Calculated properties

When a surface Ge atom (bonded to O and 2 Ge, and to O of the adsorbate; 1.6 Å below the adsorbate-free surface's top heavy atom) beside reacted O2 (inserted into a surface Ge-Ge bond) on Ge(100)-2×1 surface saturated with H–Ge–Ge–OH dimers, all oriented the same way within a row (coverage 0.78 per nm²) is calculated with r²SCAN+rVV10 (remark: other products may be lower), the Ge–O bond length is 1.79 Å, the shortest Ge-Ge bond distance is 2.43 Å, the largest bonded Ge–Ge distance is 2.44 Å and the Ge–O(ads) bond length is 1.82 Å.